DFT results

Si-decorated Σ17 [001](530) symmetric tilt GB of bcc-W, solute coverage of 1.14 nm⁻²
functional: RPBE
remark: the same calculation in r2SCAN missed its lab check
energy change on moving the solute from its most stable bulk W site to the most stable segregation site (negative if bound): -1.17 eV